Simulation summary

According to r2SCAN, the recoil ejection of HfBr2 from the surface of initially bare monoclinic HfO2(-111), then modified (O replaced by 2 Br: 0.8 per nm²) (kick along the outward normal to the group HfBr2 as a whole with ligands that it shared with its neighbours, which has 5 Hf-O and 3 Br-Hf bonds to the surface and whose Hf lies 1.98 Å below the highest atom, 1.31 nm² cell at 0 K) has an average QTAIM charge of the O atoms directly bonded to it before the impulse of -1.30 e.